At the ωB97M-V//ωB97X-D3(BJ) level, the reactant complex of the gas-phase reaction Si(OCH3)3(CH2CH2CH3) + SiCl(OSiH3)3 → SiCl(OCH3)2(CH2CH2CH3) + Si(OCH3)(OSiH3)3 (singlet; second reactant: a molecular model of a chloride; surface modeled: silica) (remark: not checked against measurements) shows a H − H(separated reactants) at 298 K of -39.9 kJ/mol.